First-principles data

[HSE06 on r²SCAN geometries] amorphous InGaZnO4, Ga atom (bonded to 4 O; 3.90 Å from the defect) at an O vacancy (charge 0; the missing O was bonded to 1 In and 2 Zn; nearest metals Zn at 1.9 Å, In at 1.9 Å, Zn at 2.3 Å, Ga at 2.8 Å and Ga at 3.0 Å) (remark: such values missed their lab check; a learned potential made the glass): C_Q(⁷¹Ga) = 11.8 MHz
[LAK on r²SCAN geometries] amorphous In-Ga-Zn oxide (In:Ga:Zn = 2:2:1), Ga atom (bonded to 5 O; 3.86 Å from the defect) at interstitial H (charge -1; as H on metal; nearest metals In at 1.7 Å, In at 3.1 Å, In at 3.2 Å, Ga at 3.4 Å and Ga at 3.5 Å) (remark: such values missed their lab check; a learned potential made the glass; usually not the lowest form at this charge; includes a lasting rearrangement of the glass): C_Q(⁷¹Ga) = 15.6 MHz
[HSE06 on r²SCAN geometries] amorphous In-Ga-Zn-O (In:Ga:Zn = 1:4:1), Ga atom (with a share of the trapped electrons; neighbours O at 1.87, 1.91 and 1.92 Å; nearest metal In at 2.67 Å; 1.65 Å from the defect) at an O vacancy (charge 0; the missing O was bonded to 1 In and 1 Ga; nearest metals Ga at 1.6 Å, In at 1.7 Å, Ga at 2.8 Å, Zn at 3.0 Å and Ga at 3.7 Å) (remark: such values missed their lab check; a learned potential made the glass): C_Q(⁷¹Ga) = -17.3 MHz, quadrupolar asymmetry parameter ηQ = 0.60
[r2SCAN] gallium zinc oxide (amorphous, 1 Ga per 5 Zn), Ga atom (bonded to 4 O at 1.80 to 1.87 Å) (the higher in coupling of 2 such), non-defective cell, melt-quench realization 1 (remark: such values missed their lab check; a learned potential made the glass): C_Q(⁷¹Ga) = 15.9 MHz, quadrupolar asymmetry parameter ηQ = 0.22
[r2SCAN] amorphous In-Ga-Zn oxide (In:Ga:Zn = 1:3:6), Ga atom (bonded to 4 O; 3.59 Å from the defect) at an O vacancy holding one H (charge +1; as H on metal; the missing O was bonded to 1 Ga and 3 Zn; nearest metals Ga at 1.7 Å, Zn at 2.1 Å, Zn at 2.4 Å, Zn at 2.8 Å and Zn at 3.3 Å) (remark: such values missed their lab check; a learned potential made the glass): C_Q(⁷¹Ga) = -14.4 MHz, quadrupolar asymmetry parameter ηQ = 0.55
[HSE06 on r²SCAN geometries] amorphous In-Ga-Zn oxide (In:Ga:Zn = 1:3:2), Ga atom (bonded to 4 O; 3.88 Å from the defect) at interstitial H (charge -1; as H on metal; nearest metals Zn at 1.7 Å, In at 1.8 Å, Ga at 2.8 Å, In at 3.2 Å and Zn at 3.2 Å) (remark: such values missed their lab check; a learned potential made the glass; the structure isn't a minimum in HSE06; usually not the lowest form at this charge): C_Q(⁷¹Ga) = 17.7 MHz
[LAK on r²SCAN geometries] amorphous Ga2O3, Ga atom (bonded to 5 O; 3.75 Å from the defect) at interstitial H (charge -1; as H on metal; nearest metals Ga at 1.6 Å, Ga at 2.1 Å, Ga at 2.8 Å, Ga at 2.8 Å and Ga at 3.5 Å) (remark: such values missed their lab check; a learned potential made the glass; usually not the lowest form at this charge): C_Q(⁷¹Ga) = 13.4 MHz
[HSE06 on r²SCAN geometries] amorphous In-Ga-Zn oxide (In:Ga:Zn = 1:2:1), Ga atom (bonded to 4 O; 3.87 Å from the defect) at an O vacancy (charge +2; the missing O was bonded to 3 Ga; nearest metals Ga at 2.5 Å, Ga at 2.7 Å, Ga at 3.3 Å, Zn at 3.3 Å and Zn at 3.4 Å) (remark: such values missed their lab check; a learned potential made the glass; includes a lasting rearrangement of the glass): C_Q(⁷¹Ga) = 13.5 MHz
[HSE06 on r²SCAN geometries] amorphous In-Ga-Zn-O (In:Ga:Zn = 4:2:3), Ga atom (bonded to 4 O at 1.80 to 1.91 Å), non-defective cell, melt-quench realization 6 (remark: such values missed their lab check; a learned potential made the glass): C_Q(⁷¹Ga) = -18.7 MHz
[r²SCAN with semicore states] amorphous In-Ga-Zn-O (In:Ga:Zn = 5:1:6), Ga atom (bonded to 5 O at 1.84 to 2.12 Å), non-defective cell, melt-quench realization 1 (remark: such values missed their lab check; a learned potential made the glass): C_Q(⁷¹Ga) = -24.1 MHz
[HSE06 on r²SCAN geometries] gallium zinc oxide (amorphous, 1 Ga per 1 Zn), Ga atom (bonded to 5 O at 1.86 to 2.11 Å), non-defective cell, melt-quench realization 2 (remark: such values missed their lab check; a learned potential made the glass): C_Q(⁷¹Ga) = -15.9 MHz
[HSE06 on r²SCAN geometries] amorphous In-Ga-Zn-O (In:Ga:Zn = 5:1:3), Ga atom (bonded to 4 O; 3.37 Å from the defect) at an O vacancy (charge +2; the missing O was bonded to 1 Ga and 2 Zn; nearest metals Zn at 2.4 Å, Zn at 2.5 Å, Ga at 2.7 Å, In at 2.9 Å and Ga at 3.4 Å) (remark: such values missed their lab check; a learned potential made the glass; the sign means little, as η is near 1): C_Q(⁷¹Ga) = 15.0 MHz
[r2SCAN] gallium zinc oxide (amorphous, 2 Ga per 1 Zn), Ga atom (bonded to 4 O; 2.99 Å from the defect) at an O vacancy holding two H (charge 0; as two H on metals; the missing O was bonded to 3 Ga; nearest metals Ga at 1.6 Å, Ga at 2.2 Å, Ga at 3.1 Å, Zn at 3.2 Å and Ga at 3.3 Å) (remark: such values missed their lab check; a learned potential made the glass): C_Q(⁷¹Ga) = 21.9 MHz, quadrupolar asymmetry parameter ηQ = 0.53
[LAK on r²SCAN geometries] indium gallium oxide (amorphous, 1 In per 1 Ga), Ga atom (bonded to 5 O; 2.50 Å from the defect) at interstitial H (charge -1; as a hydroxyl; nearest metals Ga at 2.5 Å, Ga at 2.5 Å, Ga at 2.5 Å, In at 2.5 Å and Ga at 3.1 Å) (remark: such values missed their lab check; a learned potential made the glass; metals trap two of the electrons, and in HSE06 such forms are almost never as stable as charge +1; includes a lasting rearrangement of the glass): C_Q(⁷¹Ga) = 13.6 MHz
[LAK on r²SCAN geometries] indium gallium oxide (amorphous, 1 In per 2 Ga), Ga atom (bonded to 5 O at 1.87 to 2.11 Å), non-defective cell, melt-quench realization 1 (remark: such values missed their lab check; a learned potential made the glass): C_Q(⁷¹Ga) = 14.2 MHz
[HSE06 on r²SCAN geometries] amorphous In-Ga-Zn oxide (In:Ga:Zn = 3:1:2), Ga atom (bonded to 4 O; 3.91 Å from the defect) at an O vacancy holding two H (charge 0; as two H on metals; the missing O was bonded to 4 In; nearest metals In at 1.9 Å, In at 2.2 Å, In at 2.4 Å, In at 2.4 Å and Ga at 3.4 Å) (remark: such values missed their lab check; a learned potential made the glass): C_Q(⁷¹Ga) = 21.0 MHz
[HSE06 on r²SCAN geometries] indium gallium oxide (amorphous, 1 In per 5 Ga), Ga atom (neighbours O at 1.84, 1.89, 1.96, 2.00 and 2.03 Å; nearest metal Ga at 3.07 Å; 2.43 Å from the defect) at interstitial H (charge +1; as a hydroxyl; nearest metals Ga at 2.3 Å, Ga at 2.4 Å, Ga at 2.5 Å, Ga at 2.8 Å and Ga at 3.4 Å) (remark: such values missed their lab check; a learned potential made the glass; includes a lasting rearrangement of the glass): C_Q(⁷¹Ga) = -18.6 MHz, quadrupolar asymmetry parameter ηQ = 0.64
[LAK on r²SCAN geometries] amorphous In-Ga-Zn-O (In:Ga:Zn = 1:1:2), Ga atom (bonded to 4 O and 1 H; to 5 O without the defect; 1.82 Å from the defect) at an O vacancy holding one H (charge +1; as H on metal; the missing O was bonded to 2 Ga and 1 Zn; nearest metals Ga at 1.7 Å, Ga at 1.9 Å, Zn at 2.0 Å, In at 3.2 Å and Zn at 3.4 Å) (remark: such values missed their lab check; a learned potential made the glass): C_Q(⁷¹Ga) = 40.9 MHz